First-principles data

Formula, Space group, Method, Volume [A^3/atom]
ZnHgS2, Pmn2_1, r2SCAN meta-GGA, 23.5